Simulation summary

When the bimolecular gas-phase exchange RuH2Cl2 + SiH4 → RuH3Cl + SiH3Cl is calculated with ωB97X-D3(BJ) (remark: a species has a lower, rearranged form; a species is a high-lying singlet, not what would really form), the Ru-H distance (new bond in the first product) is 1.52 Å, the Ru-H Mayer bond order (new bond in the first product) is 0.82 and the Hirshfeld charge on the Ru in the first product is 0.36 e.